First-principles data

- H3PO4-assisted hydrolysis of the Si–N bond in the SiCN cluster model Si(NH2)3-NHSi(CH3)3 in aqueous solution, 3 further explicit waters, etchant at 1 mol/L, associative path: PBE0-D3(BJ)/SMD//B3LYP-D4 (remark: this method missed its lab check; the change with temperature is unreliable; the vibrations don't confirm a saddle; probably overstates the barrier, as another protonated group would leave first; ωB97M-V's Si-N barriers are far below those from measured etch rates) base-10 logarithm of the per-bond Eyring rate in s⁻¹ at 80 °C and an etchant concentration of 1 mol L⁻¹ -0.4, base-10 logarithm of the per-bond Eyring rate in s⁻¹ at 160 °C and an etchant concentration of 1 mol L⁻¹ 2.2
- the aqueous cleavage of the Si-O bond of SiF3-OSO2OH (a cluster model of SiO2 in sulfuric acid) by HF with H3O⁺, 3 further explicit waters, etchant at 1 mol/L, its parts already together, associative path: PBE0-D3(BJ)/SMD//B3LYP-D4 (remark: this method missed its lab check; the change with temperature is unreliable) log10 of the Eyring rate constant per bond (s⁻¹) at 80 °C and 1 M preassociated etchant 9.2